Calculated properties

Neutral Sn on the Se site (site 3 of 4) in a sheet of Sn₂GeS₂Se₄ (27-atom cell) was studied in LDA, where its electron affinity (EA) equals 5.13 eV. Within PBEsol, the (10-11) surface of PdIr (R-3m) (7.1 Å film) is found to have an E_surf of 2.34 J m-2.